Computed values

We ran DFT-PBEsol on In7As2Sb5 [R3m, No. 160] (uniaxial strain ε = -0.75% along [11-20]) and found that its E(ε) − E(0) is 0.302 meV per atom and its σ (uniaxial, tension positive) is -0.385 GPa. We ran DFT-r2SCAN on LaYSc2Ge2O10 [C2, No. 5] and found that its mass density is 4.944 g/cm3, its ⟨d_NN⟩ is 1.867 Å, its lattice constant a is 6.807 Å, its lattice parameter b is 9.178 Å, its c-axis length is 7.236 Å and its conventional-cell β is 112.2 degrees. When Co3PtNi2 [P3m1, No. 156] is calculated with DFT-HSE06 (remark: doubtful: the cell isn't fully relaxed), the mean density of states in a window of roughly ±0.2 eV centred on E_F is 0.491 states/eV per atom, the spin polarization around the Fermi energy is -48.42 % and the largest on-site spin moment is 2.230 Bohr magnetons. When AlBN2 [R3m, No. 160] (at 5 GPa) is calculated with DFT-r2SCAN (remark: without LO-TO splitting), the highest optical phonon frequency at Γ is 1183 cm⁻¹. We ran PET-MAD-S 1.6 (machine-learned potential) on KRbTlI3 [C2/c, No. 15] and found that its formation energy is -1.52 eV per atom. Experimentally, unstrained CdS (cubic, F-43m) has a band gap of 2.48 eV. When zinc-blende cadmium sulphide (uniaxial strain ε = -0.75% along [111]) is calculated with DFT-HSE06, the calculated min. direct gap is 2.108 eV. When Ta2PtPd [Cmmm, No. 65] (ε_biax = +1% in the (001) plane) is calculated with HSEsol, the calculated electronic band gap is 0.00 eV. We ran DFT-r2SCAN on TaW3Mo4 [Pmmm, No. 47] (ε_biax = +1.5% in the (100) plane) (remark: doubtful) and found that its E(ε) − E(0) is 12.52 meV per atom. We ran DFT-r2SCAN on SrAgZn2In [Imm2, No. 44] and found that its bulk resistivity at room temperature is 19.4 μΩ·cm. When LuCoC [P42/mmc, No. 131] is calculated with DFT-r2SCAN, the volume is 14.2 Å³/atom. When LaInS2 [Amm2] is calculated with PET-OMAD-S (machine-learned potential), the K_0 is 56 GPa. When LaPb2 [I41/amd, No. 141] is calculated with DFT-HSE06, the volume is 33.5 Å³/atom. We ran HISS on Fe2P-type Pt2Ge and found that its mean density of states in a window of roughly ±0.4 eV centred on E_F is 0.159 states/eV per atom. We ran SOGGA on YRh3Sn2 [P6mm] and found that its mean density of states in a window of roughly ±0.2 eV centred on E_F is 0.261 states/eV per atom. When HgCd3STe3 [P3m1, No. 156] (keeping the HgZn3STe3 lattice) is calculated with PBEsol+U, the calculated electronic band gap is 0.00 eV. When SnGeSiO6 [P312, No. 149] (ε_biax = -4.5% in the (0001) plane) is calculated with DFT-PBEsol, the minimum optical phonon frequency ω_min at the Γ point (imaginary modes negative) is 213.5 cm⁻¹, the average high-frequency dielectric constant is 4.024, the directionally averaged long-wavelength refractive index is 2.006 and the signed birefringence (n_ε − n_ω) is 0.021.